Simulation summary

DFT (r2SCAN) run on D019 Ir3W (0001) surface finished: surface energy σ = 2.78 J/m^2
r²SCAN+D4 run on ErCl2 (P63/mmc) finished: rigidity modulus = 14 GPa, E = 36 GPa
DFT (r2SCAN) run on Au2Rh2Sc3 (I4/mmm, no. 139) finished: formation energy per atom = -0.92 eV/atom
hybrid DFT (HSE06) run on bismuth telluride iodide (P3m1, no. 156) finished: calculated direct gap Eg^dir = 1.76 eV; vs observed: BiTeI (P-3m1): band gap 0.38 eV